Compound & Symmetry & Theory & Heat of formation [eV per atom] & lab value \\
\hline
Np$_{2}$PuF$_{11}$ & Ibam & r²SCAN+U & -3.99 & - \\
Hf$_{5}$Ru$_{4}$Au & P4/mmm & r2SCAN meta-GGA & -0.77 & - \\
BaCuAl$_{6}$ & P4/mmm & r2SCAN meta-GGA & -0.22 & - \\
SrBiAlS4 & P21/m & r²SCAN+rVV10 & -1.31 & - \\
BaMg$_{2}$ & P6$_{3}$/mmc & r2SCAN meta-GGA & -0.10 & formation enthalpy -6.4 kJ/mol, or -0.022 eV/atom (Laves phase) \\
NaLiGa2Se4 & I-4 & r²SCAN+rVV10 & -1.00 & - \\
La$_{3}$As$_{2}$ & P-3m1 & r²SCAN+rVV10 & -1.39 & - \\
Ca2AgAu4Ge3 & P-4m2 & r2SCAN meta-GGA & -0.43 & - \\
TaNiIrPt & I-4m2 & r2SCAN meta-GGA & -0.61 & - \\
MgZrPd & P-62m & r2SCAN meta-GGA & -0.46 & - \\
Sr$_{2}$Mo$_{2}$N$_{5}$ & Pmm2 & r2SCAN meta-GGA & -0.89 & - \\
Mg6ZrS8 & Fm-3m & r2SCAN meta-GGA & -1.68 & - \\